formula; symmetry; case; theory; remark; phonon frequency (below which 50% of the heat is carried) [THz]; phonon mean free path (below which 50% of the heat is carried) [nm]
diamond (C); -; N in an interstitial position, q = -1, defect density 1×10²⁰ cm⁻³, RTA at 300 K, without phonon-carrier scattering; r2SCAN + T-matrix and Boltzmann transport; this method missed its lab check on dopants that give free carriers; 6.3; 1400
zinc-blende BAs; -; Na in an interstitial position, q = +1, defect density 1×10²⁰ cm⁻³, RTA at 300 K, without phonon-carrier scattering; HSE06 (partly with r2SCAN force constants) + T-matrix and Boltzmann transport; the same calculation in r2SCAN missed its lab check on dopants that give free carriers; 3.1; 550
zinc-blende GaP; No. 216; In dopant on a Ga site, 1e20 neutral defects per cm³ at 300 K, in the relaxation time approximation; HSE06 (partly with r2SCAN force constants) + T-matrix and Boltzmann transport; the same calculation in r2SCAN missed its lab check; 1.7; 610
Si-I; -; substitutional F dopant, neutral, 1 unpaired electron, F relaxed off the site, like an interstitial beside a vacancy, 1e20 defects/cm³, 300 K, relaxation-time approximation; HSE06 (partly with r2SCAN force constants) + T-matrix and Boltzmann transport; "the same calculation in r2SCAN missed its lab check; leaves out scattering by the defect's spin or reorientation; rough, as its spin state depends on the k-points; rough, as an atom is too loosely held to be harmonic"; 1.1; 1800
c-BN; -; H in an interstitial position, q = -1, defect density 1×10²⁰ cm⁻³, RTA at 300 K, without phonon-carrier scattering; HSE06 (partly with r2SCAN force constants) + T-matrix and Boltzmann transport; "the same calculation in r2SCAN missed its lab check on dopants that give free carriers; the defect's scattering is probably a little low"; 6.5; 600
cubic In2O3; -; Co dopant on an In site, RTA solution at 300 K, 1×10²⁰ uncharged defects per cm³ on S6 indium positions; r2SCAN + T-matrix and Boltzmann transport; this method missed its lab check; 1.5; 120
zinc-blende InP; F-43m; Sb on In's site, charge +2, no free-carrier scattering, 1e20 defects/cm³, 300 K, relaxation-time approximation; PBEsol (partly with r2SCAN force constants) + T-matrix and Boltzmann transport; "the same calculation in r2SCAN missed its lab check on dopants that give free carriers; the defect's scattering is probably a little low"; 1.3; 580
alpha-Al2O3; -; As dopant on an Al site, charge state -2, off-center As, free-carrier scattering neglected, defect concentration 1×10²⁰ cm⁻³, 300 K, RTA; HSE06 (partly with r2SCAN force constants) + T-matrix and Boltzmann transport; "the same calculation in r2SCAN missed its lab check on dopants that give free carriers; the defect's scattering is probably a little low"; 3.8; 41
beta-Si3N4; P63/m; Sc on Si's site, charge -1, no free-carrier scattering, 1e20 defects/cm³, 300 K, relaxation-time approximation; r2SCAN + T-matrix and Boltzmann transport; "this method missed its lab check on dopants that give free carriers; the defect's scattering is probably a little low; this method makes the pure crystal's conductivity far too high"; 2.7; 390
zinc-blende GeSi; F-43m; Be on Ge's site, ordered model, charge -2, no free-carrier scattering, 1e20 defects/cm³, 300 K, relaxation-time approximation; PBEsol (partly with r2SCAN force constants) + T-matrix and Boltzmann transport; "the same calculation in r2SCAN missed its lab check on dopants that give free carriers; from a small supercell, whose images affect the defect strongly; the real, disordered material conducts heat much less well"; 1.6; 820
α-GaN; -; Ti dopant on a Ga site, q = +1, defect density 1×10²⁰ cm⁻³, RTA at 300 K, without phonon-carrier scattering; PBEsol (partly with r2SCAN force constants) + T-matrix and Boltzmann transport; "the same calculation in r2SCAN missed its lab check on dopants that give free carriers; the defect's scattering is probably a little low; from a small supercell, whose images affect the defect strongly"; 2.6; 530
bromellite (BeO); -; H in an interstitial position, q = +1, defect density 1×10²⁰ cm⁻³, RTA at 300 K, without phonon-carrier scattering; r2SCAN + T-matrix and Boltzmann transport; "this method missed its lab check on dopants that give free carriers; the defect's scattering is probably a little low; rough, as an atom is too loosely held to be harmonic"; 10; 44